Within r2SCAN, Pd2AuTe6 (No. 162) (+1.2% biaxial strain parallel to (0001)) is found to have a strain perpendicular to the (0001) plane of -1.407 %. Within PBEsol, the Mo-Co compound Mo<sub>7</sub>Co (R-3m) (remark: not the ground state) is found to have a formation enthalpy of 0.10 eV per atom. CaSnTeO6 (P312) (+1% uniaxial strain along [1-100]) was studied in SG4, where its average volume per atom equals 13.6 Å3/atom. NaCaLaBr6 (P3) was studied in PET-MAD-S 1.6 (machine-learned potential), where its second-order elastic constant C<sub>44</sub> equals 22.30 GPa, its isotropic Poisson ratio (VRH) equals 0.311, its longitudinal wave speed c<sub>L</sub> in a polycrystal equals 3.566 km s⁻¹, its polycrystalline transverse sound velocity equals 1.866 km s⁻¹ and its Θ<sub>D</sub> (elastic) equals 204.2 K. Within optB88-vdW, PdPtCu2O4 (P2/m) (-3% uniaxial strain along [001]) is found to have a theoretical bandgap of 0.00 eV. Within r2SCAN, Nb4Co3Ni3Al2 (Pm) is found to have a density of states within about 0.4 eV of the Fermi energy of 1.115 states/eV per atom. Within r²SCAN+rVV10, GeSc2Te4 (R-3m) is found to have a theoretical bandgap of 0.00 eV. TiTaCo5Pt (Pmm2) was studied in r2SCAN, where its unit cell dimension a equals 3.607 Å, its b lattice parameter equals 3.659 Å, its cell length c equals 7.308 Å, its density equals 12.37 g/cm³ and its average nearest-neighbor distance equals 2.522 Å. the Sr-Zn-Al compound Sr<sub>2</sub>Zn<sub>3</sub>Al (P-6m2) (under biaxial strain of +2% in the (11-20) plane, other dimensions fixed) was studied in WC, where its density of states within about 0.2 eV of the Fermi energy equals 0.646 states/eV per atom. Within optB86b-vdW, yttrium dodecaboride (YB<sub>12</sub>) (Fm-3m) is found to have a formation enthalpy of -0.27 eV per atom. Within r2SCAN, TaW3Cu2 (Cmmm) (-3% uniaxial strain along [010]) is found to have a density of states within about 0.2 eV of the Fermi energy of 0.637 states/eV per atom, a strain energy E<sub>s</sub> of 10.53 meV atom⁻¹ and a σ<sub>uniaxial</sub> (tensile > 0) of -7.284 GPa. Within LDA, the strontium magnesium telluride SrMg<sub>2</sub>Te<sub>3</sub> (P-3m1) is found to have a theoretical E<sub>g</sub>^dir of 1.585 eV.